Calculated properties

## vacuum-separated Hf0.5Zr0.5O2 (110) slab containing 8 cation planes and constructed from the non-centrosymmetric orthorhombic structure (space group Pca2_1), polar axis c, Hf and Zr in alternate planes, with 1 HF taken up on each face per 37 Å² cell
one-shot HSE06 on r²SCAN+rVV10 orbitals and geometries results
remark: not checked against measurements; sensitive to the arrangement of H
IP − IP_bare (each from the bulk valence band edge and averaged over both faces): 1.44 eV